Calculated properties

## clean α-Al2O3(0001), Nb atom (in Cl4Nb; bonded to 4 Cl, and to 3 O of the surface) of reacted NbCl5 (split into Cl4Nb (on Al and O) and Cl (on Al)), adsorbed at a surface density of 0.73 × 10¹⁴ per cm²
r2SCAN+rVV10 results
remark: other products may be lower
min. Nb-Cl bond distance: 2.32 Å
largest bond length d(Nb–Cl): 2.63 Å
d_min(Nb_ads–O_surf): 1.89 Å
longest Nb–O bond length to the surface: 2.23 Å
height relative to the topmost heavy atom of the surface before adsorption: 1.5 Å